Calculations on a neutral missing zirconium atom in a sheet of HfZrTiSe6 (36 atoms/cell) with PBEsol yield a work function of 5.95 eV. Calculations on substitutional nitrogen on the oxygen site (6-fold site) in orthorhombic Na3BiO4 (space group Cmmm) (-0.8% biaxial strain in the (001) plane (indexed on the ordered cell), 6.25% N doping) with PBE yield a net spin moment of the cell of 1 μB and a largest spin moment on one atom of 0.531 μB. Calculations on the (110) surface of chalcopyrite CuGaSe2 (space group I-42d) (7.9 Å film) with MACE-MPA-0 (machine-learned potential) yield a surface energy of 0.36 J/m². Calculations on a neutral Ga vacancy (site 2 of 3) in In3Ga3Al2N8 (space group Cm) (32-atom cell) with r2SCAN+D3(BJ)-ATM yield a net spin moment of the cell of 3 μB and a largest spin moment on one atom of 0.564 μB. With HSE06@PBE, we obtain for a (010)-oriented surface of monoclinic InAl3As4 (space group Cm) (8.2 Å thick layer) an electron affinity of 3.85 eV. Calculations on a (001)-oriented surface of C54 titanium disilicide (12.8 Å thick layer) with PBEsol yield a work function of 3.72 eV. As measured, TiSi2 (Fddd) has a work function of 4.1 eV. Calculations on Sb substituting for Mo (site 4 of 4) in MoSSe (space group P3m1) (8.33% Sb) with PBE+D3(BJ) yield a lattice constant a of 3.251 Å, a lattice constant c of 24.71 Å, a mean distance from the doped site to its 6 nearest neighbours of 2.646 Å and a change in volume per atom of 2.227 %. Calculations on rhombohedral SnGeSeTe (space group R3m) with PET-OMAD-S (machine-learned potential) yield a formation energy of -0.26 eV per atom. With PBEsol, we obtain for a (010)-oriented surface of orthorhombic TiW (space group Cmmm) (13.7 Å thick layer) a work function of 4.12 eV. With MACE-MPA-0+D3(BJ) (machine-learned potential), we obtain for trigonal Ga4TeSSe2 (space group P3m1) a bulk modulus of 32 GPa. Calculations on a (110)-oriented surface of cubic CdO (cadmium oxide) (space group F-43m) (5.4 Å thick layer) with r2SCAN yield an electron affinity of 4.63 eV. With rev-vdW-DF2, we obtain for monoclinic SnGeBi4Te8 (space group C2/m) a lattice constant a of 27.85 Å, a lattice constant b of 4.403 Å, a lattice constant c of 7.644 Å, a density of 7.290 g/cm³, a mean distance to the nearest neighbour of 3.070 Å and a β of the conventional cell of 95.39 °.